Calculated properties

SrCaLa4In2N2 (space group I4/mmm, No. 139) by HSE06 -> density of states within about 0.4 eV of the Fermi level 0.343 states/eV per atom, shear modulus (Hill average) 45.42 GPa, Young's modulus (Hill average) 109.9 GPa, highest zone-centre vibration of the computed cell 378.4 cm⁻¹, Poisson's ratio (Hill average) 0.210, longitudinal speed of sound in a polycrystal 4.614 km/s
Pb3Zn2HgTe6 (space group C2/m) by PBEsol -> density of states within about 0.4 eV of the Fermi level 0.268 states/eV per atom, shear modulus (Hill average) 16.34 GPa, Young's modulus (Hill average) 44.10 GPa, Poisson's ratio (Hill average) 0.349, longitudinal speed of sound in a polycrystal 2.908 km/s, transverse speed of sound in a polycrystal 1.399 km/s